First-principles data

According to DFT (r2SCAN), a substitutional F impurity at the C site in Nb2HfCN2 (space group I4mm) (site fraction 1/5) has a mean density of states in a window of roughly ±0.4 eV centred on EF of 0.336 states/eV per atom. According to DFT (r2SCAN), a substitutional vanadium impurity at the Ta site (site 1 of 2) in Ta2MnS4Se2 (space group P3m1) (site fraction 1/8) (remark: not the ground state; doubtful: the cells may differ in a second way, such as a distortion that only some of them made, so their differences needn't come from the stated change) has a mean density of states in a window of roughly ±0.4 eV centred on EF of 0.380 states/eV per atom, a spin polarization near the Fermi level of 17.47 % and a net spin magnetisation per cell of 15.16 Bohr magnetons. At the DFT-PBEsol level, a neutral Zn self-interstitial in Zn3SrSb3 (space group R-3) (calculated in a cell of 28 atoms) shows a mean density of states in a window of roughly ±0.4 eV centred on EF of 0.231 states/eV per atom. According to DFT-PBEsol, a substitutional La impurity at the Y site in Ni9Y2Mg (space group C2/m) (site fraction 1/6) has a mean density of states in a window of roughly ±0.4 eV centred on EF of 0.976 states/eV per atom, a spin polarization near the Fermi level of -19.53 %, a net spin magnetisation per cell of 5.297 Bohr magnetons and a largest local magnetic moment (spin contribution) of 0.325 Bohr magnetons.